Simulation summary

* Nb8ReN9 in Cm, close pair: HSE (remark: doubtful: it includes the strain energy of another functional's geometry) pair association energy (negative favors association) 1.014 eV
* Ge$_{8}$Ru$_{2}$AsP$_{7}$ in #1, distant dopant pair: GGA-PBEsol (remark: doubtful: the reference from which the result counts may be unsound) pair association energy (negative favors association) 0.031 eV